Simulation summary

diamond cubic Si, substitutional Se dopant paired with a H interstitial defect (Se_Si–H_i), charge 0, spin 1/2, about C3v symmetry, nucleus: Si with 4 Si at 2.35 to 2.36 Å, 3.76 Å from the atom with the most spin, mean of 6 alike by HSE06 hybrid DFT (remark: the cell is far too small for this state; the isotropic part lacks core polarization) → weakest principal silicon-29 hyperfine coupling -19.4 MHz, ²⁹Si principal hyperfine coupling constant (intermediate in magnitude) -20.4 MHz, largest-magnitude principal value of the ²⁹Si hyperfine tensor -22.7 MHz